a-SiO₂ with 4.1 F atoms/nm², etch step (*O)2SiF2 + CHF3(g) → (*O)SiF3 + *OCHF2 (CHF3 breaking the Si-O back bond), Si center, neighbors before reaction F (1.56 Å), F (1.58 Å), O (1.60 Å) and O (1.61 Å), scission of the 1.61 Å bond, 1.45 nm² cell by transition-state theory on HSE06-D3(BJ)//r2SCAN+rVV10 with a ωB97M-V cluster correction (remark: r2SCAN+rVV10 missed its lab check on barriers; one patch of a glass that a learned potential made; one site of one small amorphous model; the surface is metastable, as it has a lower form) => log₁₀ of the barrier-crossing rate (s⁻¹ per free site) from the gas phase at 25 °C and 1 Torr -39.2, log₁₀ of the barrier-crossing rate (s⁻¹ per free site) from the gas phase at 250 °C and 1 Torr -21.7, log₁₀ of the barrier-crossing rate (s⁻¹ per free site) from the gas phase at 600 °C and 1 Torr -12.2, decadic logarithm of the barrier-crossing rate constant in s⁻¹ from the adsorbed state at 25 °C -32.8, decadic logarithm of the barrier-crossing rate constant in s⁻¹ from the adsorbed state at 250 °C -13.8, decadic logarithm of the barrier-crossing rate constant in s⁻¹ from the adsorbed state at 600 °C -3.6
otherwise hydrogen-covered silicon (001)-(2×1) surface with SB steps in the rebonded configuration, reaction NH3(g) → NH2* + H* (dissociative adsorption) at the two atoms of the upper terrace's last dimer (bare Si and bare Si), surface supercell of 4.73 nm² by transition-state theory on HSE06-D3(BJ)//r2SCAN+rVV10 with a ωB97M-V cluster correction (remark: r2SCAN+rVV10 missed its lab check on barriers) => log10 r (r in s⁻¹ per free site), from the gas phase at 1 Torr and 600 °C 4.8, log10 r (r in s⁻¹ per free site), from the gas phase at 1 Torr and 800 °C 4.4, log10 r (r in s⁻¹ per free site), from the gas phase at 1 Torr and 1000 °C 4.2, log k (base 10, s⁻¹) referenced to the adsorbed state, T = 400 °C 7.3, log k (base 10, s⁻¹) referenced to the adsorbed state, T = 600 °C 8.6, log k (base 10, s⁻¹) referenced to the adsorbed state, T = 800 °C 9.4
H-terminated Si₀.₅Ge₀.₅(001)-(2×1) apart from the reaction site, pseudomorphically strained to Si (−2.0%), reaction Si2H6(g) → SiH3* + SiH3* (dissociative adsorption) at the two atoms of one dimer (bare Si and bare Si), surface supercell of 2.36 nm² by transition-state theory on ωB97M-V//r2SCAN+rVV10 (remark: r2SCAN+rVV10 missed its lab check on barriers; a lower path may exist; one random arrangement of the alloy) => log10 r (r in s⁻¹ per free site), from the gas phase at 1 Torr and 400 °C -0.3, log10 r (r in s⁻¹ per free site), from the gas phase at 1 Torr and 600 °C 0.2, log10 r (r in s⁻¹ per free site), from the gas phase at 1 Torr and 800 °C 0.5, log10 r (r in s⁻¹ per free site), from the gas phase at 1 Torr and 1000 °C 0.8, log k (base 10, s⁻¹) referenced to the adsorbed state, T = 400 °C 6.7, log k (base 10, s⁻¹) referenced to the adsorbed state, T = 600 °C 7.9